{"compound": "Cs₃AuGe₄", "space_group": "Pmmn, #59", "system": "(100) facet, 10.7 Å film", "method": "HISS", "ionization energy [eV]": 2.74}
{"compound": "Ti₄NiCu", "space_group": "P4/mmm, #123", "system": "Zn_Ni defect, 1 in 4", "method": "PBEsol", "substitution energy [eV]": 0.62}
{"compound": "TaCo₃", "space_group": "I4/mmm, #139", "system": "Pd_Co defect (site 3 of 3), 1 in 24", "method": "PBEsol", "remark": "doubtful: the cells may be in different spin or electronic states, so their differences needn't come from the stated change", "density of states within about 0.4 eV of the Fermi level [states/eV per atom]": 1.153, "net spin moment of the cell [μB]": 11.29}
{"compound": "CaAu4Cd2", "space_group": "I4/mmm", "system": "Ni substituting for Au, 1 in 16", "method": "r²SCAN", "substitution energy [eV]": 1.04}
{"compound": "NpCu₂Ge₂", "space_group": "I4/mmm, #139", "system": "Ni_Cu defect, 1 in 10", "method": "r²SCAN", "remark": "doubtful: the cells may be in different spin or electronic states, so their differences needn't come from the stated change", "density of states within about 0.4 eV of the Fermi level [states/eV per atom]": 0.494, "spin polarisation near the Fermi level [%]": 48.00}
{"compound": "V₂Ni₃", "space_group": "Cmcm, #63", "system": "(100) facet, 19.0 Å film", "method": "PBEsol", "net moment [μB/atom]": 0.37}
{"compound": "UPb₂TeO₈", "space_group": "P2₁/c, #14", "system": "(001) facet, 11.9 Å film", "method": "HISS", "ionization energy [eV]": 7.05}
{"compound": "TiW₂Mn", "space_group": "F-43m, #216", "system": "Mo_Mn defect, 1 in 8", "method": "r²SCAN", "density of states within about 0.4 eV of the Fermi level [states/eV per atom]": 0.670}